First-principles data

Within PET-OMAD-S (machine-learned potential), ZnCd4S2Se3 (space group Imm2) is found to have a volume of 25.4 Å³/atom.

ZrHfSe4 (space group P2/c) was studied in rev-vdW-DF2, where its volume equals 25.0 Å³/atom.